crystal & observed & method & cell length a [Å] \\
\hline
B1 TiC & a = 4.329 Å (NaCl (B1) type, stoichiometric composition) & PBE & 4.334 \\